Computed values

According to ωB97X-D3(BJ), the post-reaction complex of the gas-phase ligand exchange Cu(acac)2 + BCl3 → Cu(acac)Cl + BCl2OC(CH3)(CHC(CH3)(O)) (doublet; acac: acetylacetonate) has a Cu-O internuclear distance for the bond broken in going from reactants to products of 2.94 Å, a Cu-O Mayer bond order (bond broken by the reaction) of 0.00, a B-Cl internuclear distance for the bond broken in going from reactants to products of 3.62 Å, a B-Cl Mayer bond order (bond broken by the reaction) of 0.04, a Cu-Cl bond distance (bond that forms during the reaction) of 2.18 Å and a Cu-Cl Mayer bond order (bond formed by the reaction) of 0.85.
According to ωB97X-D3(BJ), the transition state of the gas-phase ligand exchange Cu(P(CH3)3)(acac) + BH3 → CuH(P(CH3)3) + BH2OC(CH3)(CHC(CH3)(O)) (singlet path; acac: acetylacetonate) has a Cu-O distance (breaking bond) of 2.66 Å, a Cu-O Mayer bond order (breaking bond) of 0.04, a B-H distance (breaking bond) of 3.68 Å, a B-H Mayer bond order (breaking bond) of 0.00, a Cu-H distance (forming bond) of 1.55 Å and a Mayer bond order of the incipient Cu···H bond of 0.98.